First-principles data

Calculations on the (100) surface of orthorhombic iridium tetrafluoride (No. 43) (14.0 Å thick layer) with DFT-PBEsol yield an ionization potential (IP) of 7.25 eV. Calculations on monoclinic ordered Ta0.5Nb0.5As0.5P0.5 (No. 9) with DFT (LDA) yield a calculated HOMO-LUMO energy gap ΔE_HL of 0.000 eV. Calculations on tetragonal NiRhLaSi2 (No. 129) with WC (remark: doubtful: it includes the strain energy of another functional's geometry) yield a formation energy per atom of -0.96 eV atom⁻¹. With OFR2, we obtain for tetragonal Sn4Cu4AuPd3 (No. 107) (remark: doubtful) a density of states within about 0.4 eV of the Fermi energy of 0.416 states/eV per atom. With PET-OMat-S (machine-learned potential), we obtain for a Ni_Fe center (8-fold site) in hexagonal Fe5Ge3 (No. 193) (site fraction 1/20) a substitutional energy of 0.02 eV. With PET-OMAD-S (machine-learned potential), we obtain for TiTaNb (I4mm) an isotropic shear modulus μ (Hill approximation) of 15.23 GPa, a polycrystalline Young's modulus (Hill) of 44.02 GPa, a stiffness matrix element C11 of 162.9 GPa, a stiffness matrix element C12 of 112.0 GPa, a stiffness matrix element C13 of 124.6 GPa and a stiffness matrix element C33 of 161.9 GPa. Calculations on a Li_i^{0} center in triclinic GaIn6Sb7 (No. 1) (vs. pure elements, 28 atoms/cell) with TM (remark: doubtful: it includes the strain energy of another functional's geometry) yield a formation enthalpy of -0.42 eV. With DFT-HSE06, we obtain for a P_O center (4-fold site) in rhombohedral Ti3La4O12 (No. 148) (site fraction 1/24) a substitutional energy of 6.45 eV. With BEEF-vdW, we obtain for a neutral Zr interstitial in ZrBi (P213) (32-atom cell, Zr-rich) (remark: doubtful: it includes the strain energy of another functional's geometry) a formation enthalpy of 4.50 eV. With DFT-r2SCAN, we obtain for a neutral Ir vacancy (site 2 of 3) in Ti4Ir3 (P-1) (28-atom cell, Ti-rich) a formation enthalpy of 0.26 eV. Calculations on an As_Al center in cubic Al3Fe2Si (No. 227) (site fraction 1/12) with r2SCAN+rVV10 yield a density of states within about 0.4 eV of the Fermi energy of 0.505 states/eV per atom. With r2SCAN-L, we obtain for cubic AlZnIr2 (No. 225) a density of states within about 0.2 eV of the Fermi energy of 0.246 states/eV per atom and a mean Fermi velocity ⟨v_F⟩ of 9.741 10⁵ m/s. With DFT-PBEsol, we obtain for the (100) surface of monoclinic HgFeO (No. 12) (4.3 Å thick layer) an E_vac − E_F of 4.79 eV. Calculations on the (110) surface of CaYPt2 (Fm-3m) (4.9 Å film) with PET-OMAD-S (machine-learned potential) yield an E_surf of 0.83 J/m^2. With DFT-r2SCAN, we obtain for Pt3Zn2 (R-3m) a lattice parameter a of 2.829 Å, a unit-cell edge length c of 31.66 Å, a calculated density of 16.25 g cm⁻³, an average distance from each atom to its closest neighbor of 2.599 Å and a shortest nearest-neighbor distance of 2.587 Å. With DFT-r2SCAN, we obtain for Ge substituting for Si in Hf5Si3 (P63/mcm) (1 in 18) a lattice parameter a of 7.867 Å, a unit-cell edge length c of 5.484 Å, a mean dopant–neighbour distance over the 11 closest atoms of 2.904 Å and a relative change in volume per atom of 0.194 %. With SevenNet-0 (machine-learned potential), we obtain for the (100) surface of BaMnAs2O8 (C2/m) (8.1 Å film) (remark: not the ground state) an E_surf of 1.24 J/m^2. With DFT-HSE06, we obtain for a slab cut parallel to the (10-10) plane of AlHf2B6 (thickness ≈ 9 Å, indexed as {11-20} in the underlying hexagonal cell, Nb substituted for the outermost Hf) a calculated band gap of 0.00 eV. With DFT (LDA), we obtain for the (10-10) surface of Cd5ZnSe6 (P31m) (12.8 Å film) an electron affinity of 4.75 eV. With DFT-r2SCAN, we obtain for the (110) surface of tetragonal Sn3CdSe4 (No. 123) (5.9 Å thick layer) an average distance from each atom to its closest neighbor of 2.702 Å, a slab thickness d between the centres of the outermost atoms of 3.225 Å and a shortest nearest-neighbor distance of 2.650 Å. With DFT-PBEsol, we obtain for a Nb_Al center (site 3 of 3) in hexagonal Al5W (No. 182) (site fraction 1/30) a substitutional energy of 0.48 eV. Calculations on Bi substituting for Ge (next to 8 Pd and 1 Zr) in ZrPd3Ge2 (Pmc21) (1 in 8) with DFT-HSE06 yield a substitutional energy of 0.71 eV. With DFT-PBEsol, we obtain for the (110) surface of Cd2SeTe (Pmn21) (8.0 Å film) an ionization potential (IP) of 5.44 eV. With DFT-r2SCAN, we obtain for a V_O^{0} center (2-fold site) in rhombohedral Cr2SrK2O8 (No. 166) (calculated in a cell of 52 atoms) a net spin magnetization integrated over the cell of 2 μB. Calculations on the (010) surface of monoclinic Cu2LaF6 (No. 12) (6.1 Å thick layer) with DFT-PBEsol yield a density of states within about 0.2 eV of the Fermi energy of 0.436 states/eV per atom, a spin polarisation near the Fermi level of -100 % and a largest on-site spin moment of 0.543 μB. With DFT-HSE06, we obtain for the (11-20) surface of trigonal Zn2MgP2 (No. 164) (5.9 Å thick layer) a calculated minimum direct band gap of 1.325 eV. With DFT (LDA), we obtain for trigonal Ru3P2 (No. 164) a density of states within about 0.4 eV of the Fermi energy of 0.575 states/eV per atom. With DFT-HSE06, we obtain for a V_Hg^{0} center (site 2 of 3) in orthorhombic Hg5O4Br2 (No. 72) (vs. pure elements, 44 atoms/cell) (remark: doubtful: it includes the strain energy of another functional's geometry) a formation enthalpy of 4.36 eV. With DFT-HSE06, we obtain for orthorhombic TaCoBa4O8 (No. 65) a calculated HOMO-LUMO energy gap ΔE_HL of 2.816 eV and a largest on-site spin moment of 3.115 μB. Calculations on Hf3Zr2S9Te (Cm) with HSE06+D3 yield an atomic volume of 24.1 Å³/atom. Calculations on the (001) surface of calcium carbonate-IIIb (12.4 Å thick layer) with DFT-HSE06 (remark: doubtful: it includes the strain energy of another functional's geometry) yield an E_surf of 0.40 J/m^2. In experiments on CaCO3 (R-3c), the surface energy is 0.23 J/m² (experimental). With PET-OMat-S (machine-learned potential), we obtain for tetragonal Zn5Zr4Ca (No. 123) a formation energy per atom of -0.26 eV atom⁻¹.